Calculated properties

| compound | symmetry | case | theory | remark | result | measured |
|---|---|---|---|---|---|---|
| BN | Fmm2 | +1.5% shear strain between [100] and [010] | HSE06+BSE | doubtful: the k-points may have missed a band edge, or a crossing of bands | electron–hole binding energy of the lowest direct excitonic state 0.733 eV | unstrained BN (hexagonal, P63/mmc): exciton binding energy = 0.13 eV |
| rock-salt CoO | Fm-3m | +1.6% biaxial strain in the (110) plane, other dimensions held | PET-OMat-S (machine-learned potential) | not the ground state | strain-induced change in total energy 5.560 meV atom⁻¹; mean biaxial stress (tension positive) 5.392 GPa | - |
| Ca8BiSbTe4Br2 | C222 | - | HSE06 hybrid DFT | - | calculated bandgap 1.19 eV | - |
| Ga4Ge4Te3S | Pm | - | HSE12 | - | calculated minimum vertical band gap 1.160 eV | - |
| Sr10N4SeS3 | P1 | - | HSE06 hybrid DFT | - | largest S–ligand distance in the first coordination shell 3.181 angstrom | - |
| VSn4Te10 | P-3m1 | -2% uniaxial strain parallel to [11-20] | HISS | - | largest atomic spin magnetic moment 2.270 Bohr magnetons | - |
| NbW2MoS8 | Pmm2 | - | r2SCAN+D3(BJ) | - | electronic density of states near the Fermi level (within about 0.4 eV) 0.264 states/eV per atom | - |
| CaMn2P2 | I4/mmm | +0.5% equibiaxial strain in (001) | PBEsol+DMFT | - | largest persistent d-electron local moment in the paramagnet 0.989 Bohr magnetons; max. instantaneous d moment 2.111 Bohr magnetons; effective mass enhancement 2.337 | - |
| Sc4AsSe3 | Cmmm | -1.5% uniaxial strain parallel to [010] | DFT (PBEsol) | - | calculated bandgap 0.00 eV | - |
| Pb2MgSeTe2 | I4/mmm | - | HISS | - | calculated bandgap 1.29 eV | - |
| NpAl2 | Fd-3m | - | r2SCAN meta-GGA | - | E_f -0.39 eV atom⁻¹ | - |
| CI2Se4 | Pna21 | at 6 GPa | HISS | - | calculated minimum vertical band gap 2.297 eV | - |
| Al2Se3S2 | Cm | +1% uniaxial strain along [010] | PET-OMAD-S+D3(BJ) (machine-learned potential) | - | average volume per atom 20.8 Å³ per atom | - |
| HfIr5Al4 | P4/mmm | - | OFR2 | - | E_f -0.98 eV atom⁻¹ | - |
| LaFeIrSi2 | I-4m2 | - | r2SCAN meta-GGA | - | E_f -0.81 eV atom⁻¹ | - |
| Zr2ZnAl | P4/mmm | - | HSE06 hybrid DFT | - | calculated bandgap 0.00 eV | - |